{"formula": "Ba2LuAgO4", "sg": "P4/mmm", "xc": "HSE06", "E_form [eV/atom]": -2.52}